compound, space group, case, theory, remark, smallest-magnitude principal value of the ⁹³Nb hyperfine tensor [MHz], intermediate-magnitude principal value of the ⁹³Nb hyperfine tensor [MHz], principal component of A(⁹³Nb) with the largest absolute value [MHz], core spin-polarization correction to the Fermi-contact hyperfine parameter a_iso of ⁹³Nb [MHz]
zinc-blende GaP, F-43m, "Nb on Ga's site, charge +1, spin 1/2, about D2d symmetry, nucleus: Nb with 4 P at 2.42 Å, part of the defect and with the most spin", hybrid DFT (HSE06), "transition-metal guests' couplings missed their lab check; much of the isotropic part may be the PAW potential's error; the PAW potential put a test molecule's isotropic part far off; the orbital term is left out, and may be large", -12.5, -12.5, -226, -37.4
monoclinic HfO2, P2_1/c, "pair made of Nb replacing Hf and Si replacing Hf (Nb_Hf–Si_Hf), charge -2, spin 1/2, about C1 symmetry, nucleus: Nb with 7 O at 2.09 to 2.30 Å, part of the defect and with the most spin", hybrid DFT (HSE06), "transition-metal guests' couplings missed their lab check; may be spin-contaminated; much of the isotropic part may be the PAW potential's error; the PAW potential put a test molecule's isotropic part far off; the orbital term is left out, and may be large", -409, -531, -624, -88.5
monoclinic ZrO2, P21/c, "N on O's site next to Nb on Zr's site, charge -1, spin 1/2, on the O site with 4 Zr at a mean 2.21 Å, about C1 symmetry, nucleus: Nb with 6 O at 2.03 to 2.28 Å and 1 N at 2.04 Å, part of the defect and with the most spin", hybrid DFT (HSE06), "transition-metal guests' couplings missed their lab check; much of the isotropic part may be the PAW potential's error; the PAW potential put a test molecule's isotropic part far off; the orbital term is left out, and may be large", -90.9, -238, -450, -48.1